compound & space group & functional & remark & result \\
\hline
VNiSb & P6$_3$/mmc & DFT-r2SCAN & - & net spin moment 0.59 Bohr magnetons per atom \\
CaAgAsS$_4$ & C2 & DFT-r2SCAN & doubtful & hole effective mass (harmonic mean over directions) 1.907 mₑ \\